{"compound": "NpRu₂Si₂", "space_group": "I4/mmm, tetragonal", "method": "GGA-PBE", "net spin moment [Bohr magnetons per atom]": 0.71}